{"formula": "ordered Hf0.5Zr0.5O2", "sg": "Pc", "case": "La-Y pair (La(Hf)–Y(Zr)), compositionally ordered alloy", "xc": "HSE06", "remark": "the host may rearrange around La_Hf(+1)", "E_bind (La(Hf)^• + Y(Zr)′ ⇌ (La(Hf)–Y(Zr))^×, positive if bound) [eV]": 0.72}
{"formula": "sapphire (Al2O3)", "case": "Y-vacancy pair (Y(Al)–V(Al))", "xc": "PBE0", "remark": "the host may rearrange around Y_Al–v_Al(+3); Y_Al–v_Al can rearrange into a lower defect; v_Al(+2) can rearrange into a lower defect; the host may rearrange around v_Al(+2); v_Al can rearrange into a lower defect", "E_bind (Y(Al)^• + V(Al)^•• ⇌ (Y(Al)–V(Al))^•••, positive if bound) [eV]": 0.54}
{"formula": "beta-Ga2O3", "sg": "C2/m", "case": "Ca-Zr pair (Ca(Ga)–Zr(Ga))", "xc": "HSE06", "E_bind (Ca(Ga)^× + Zr(Ga)^• ⇌ (Ca(Ga)–Zr(Ga))^•, positive if bound) [eV]": 0.27, "E_bind (Ca(Ga)′ + Zr(Ga)^• ⇌ (Ca(Ga)–Zr(Ga))^×, positive if bound) [eV]": 0.55}
{"formula": "Si-I", "case": "Ga-Pt pair (Ga(Si)–Pt(Si))", "xc": "HSE06", "E_bind (Ga(Si)′ + Pt(Si)^•• ⇌ (Ga(Si)–Pt(Si))^•, positive if bound) [eV]": 1.15, "E_bind (Ga(Si)′ + Pt(Si)^• ⇌ (Ga(Si)–Pt(Si))^×, positive if bound) [eV]": 0.76, "E_bind (Ga(Si)′ + Pt(Si)^× ⇌ (Ga(Si)–Pt(Si))′, positive if bound) [eV]": 0.38}